Calculated properties

Task: estimate the r2SCAN meta-GGA result for a ScCu₄Sn(111) slab (F4̄3m, No. 216).
Answer: surface energy 0.92 J/m2

Q: What does r²SCAN+rVV10 give for the (110) surface of PdAl31Bi16Sb16 (C2)?
A: The surface energy is 0.75 J/m2.

Task: estimate the r2SCAN meta-GGA result for the (10-10) surface of C14 HfAl2 (P63/mmc).
Answer: surface energy 1.84 J/m2

Q: What does the study of doping limits (r²SCAN, against HSE06's band edges) give for CuBe2GaTe4 (I-4)?
A: The lowest Fermi level attainable by p-type doping, referenced to the VBM is 0.05 eV, the n-type pinning energy below the CBM is 0.64 eV and the doping limit (lesser of n-type and p-type) is 0.05 eV.

Task: estimate the HSE06 hybrid DFT result for CuCrAs₂S₆ (C2/c, No. 15).
Answer: calculated bandgap energy 1.55 eV

When Ce2Nd2O7 (C-type rare earth structure, Ia-3) is measured, the Young's modulus is 126 GPa (ceramic, 94.6% dense pellet, likely corrected to full density, sound velocity).
Q: What does r2SCAN meta-GGA give for Ce₂Nd₂O₇ (Fd3̄m, No. 227)?
A: The shear modulus μ is 67 GPa and the Young's modulus is 174 GPa.

Q: What does PET-MAD give for BaY₁₅Pt₁₆P₁₆ (Fmm2, No. 42) (temperature: 1200)?
A: The thermal expansion anisotropy (α_max − α_min along the cell axes) from 300 K to 1200 K in MD with a universal potential is 2.8 ×10⁻⁶ K⁻¹.

Q: What does r2SCAN meta-GGA give for He at an interstitial site (Heᵢ) in Hf₄AuC₂N (R3̄m, No. 166)?
A: The binding energy of an extra helium atom to the host lattice is -2.34 eV, the excess volume of the cell with one added He atom over the pristine cell is 4.4 Å3 and the change in the cell's net magnetic moment due to a single helium interstitial is 0.00 μB.

Q: What does r2SCAN meta-GGA give for a SrGa₄(110) slab (I4/mmm, No. 139)?
A: The E_vac − E_F is 3.65 eV.

Task: estimate the r2SCAN meta-GGA result for interstitial C in rock-salt CdS (Fm-3m) (remark: may include the filling of a band).
Answer: binding energy of an extra carbon atom to the host lattice -4.52 eV

Task: estimate the r²SCAN+rVV10 result for Pb₃₁MnSe₃₂ (Pm3̄m, No. 221).
Answer: shear modulus μ 30 GPa and Young's modulus 77 GPa

Task: estimate the r²SCAN+rVV10 result for the (1-32) surface of CuIn3Al8Sb12 (P1).
Answer: surface energy 0.70 J/m2